- Cs2KOI [P4/mmm]: MACE-MPA-0 (machine-learned potential) (remark: doubtful: the cell and its end members may not have kept one structure) mixing enthalpy with respect to Pm$\bar{3}$m K$_{3}$OI and Pm$\bar{3}$m Cs$_{3}$OI 13.30 meV per atom